Computed values

H₂O₂-induced Si–Ge bond oxidation with F⁻ participation in aqueous medium for a cluster mimicking SiGe (SiH(OH)₂-GeH₃) (extra explicit H2O: 3, etchant: 1 M and preassociated, oxidation: multistep) was studied in r²SCAN-D4/SMD//B3LYP-D4 (remark: this method missed its lab check; in ωB97M-V/SMD it lies below a neighboring minimum, so is no barrier from that side), where its free energy of the second transition state (Si–Ge bond breaking) relative to the isolated reactants at 25 °C equals 17.2 kJ/mol.